Calculated properties

Mg4Sn3GeP8 [P1] / GGA-PBEsol / hole mass (harmonic mean over directions): 0.342 m_e / shear modulus (Hill average): 26.11 GPa / Young's modulus (Hill average): 68.64 GPa / Poisson's ratio (Hill average): 0.315 / longitudinal speed of sound in a polycrystal: 5.383 km/s
monoclinic MgAu<sub>2</sub>SnSSe<sub>3</sub> [Cm, monoclinic] / r²SCAN / mean distance from the Au site to its 4 nearest neighbours: 2.645 Å
orthorhombic PtH<sub>2</sub>Br<sub>2</sub> [Cmmm, orthorhombic] / rVV10 (remark: without LO-TO splitting) / top optical phonon: 1930 cm-1
tetragonal Fr<sub>2</sub>LuAgI<sub>5</sub>Br [I4mm, tetragonal] / OFR2 / energy of formation: -1.51 eV/atom
infinite-layer LaNiO<sub>2</sub>, (100) plane strained biaxially by -2% / WC / net moment: 0.00 μB/atom
orthorhombic HfTi<sub>2</sub>Ru<sub>3</sub>Al<sub>6</sub> [Imm2, orthorhombic] / PET-MAD-S 1.6 (machine-learned potential) / energy of formation: -0.60 eV/atom
orthorhombic YInO<sub>3</sub> [Pnma, orthorhombic], under biaxial strain of +1.6% in the (010) plane, other dimensions fixed / r2SCAN+D3(BJ) / energy relative to the unstrained cell: 8.511 meV/atom / mean in-plane stress, positive in tension: 6.385 GPa
rhombohedral La<sub>2</sub>Ni<sub>3</sub>Ge [R-3m, rhombohedral] / GGA-PBEsol / lowest optical phonon at the zone centre (negative if imaginary): 75.02 cm⁻¹
Na2Zn2PAs [P-6m2] / M06-SX / computed smallest direct gap: 1.710 eV
rhombohedral Cu<sub>3</sub>NbSe<sub>3</sub>Te [R3m, rhombohedral] / AM05+U / mean electron mass: 0.98 m_e
monoclinic SnGe<sub>2</sub>Se<sub>6</sub> [C2/m, monoclinic] / r2SCAN+rVV10 (remark: doubtful: it relaxed to a cell whose proportions differ from the given one's by over 8%) / volume: 24.6 Å³/atom
tetragonal Mg<sub>4</sub>Sb<sub>2</sub>O [I4/mmm, tetragonal] / r2SCANh / computed smallest direct gap: 1.739 eV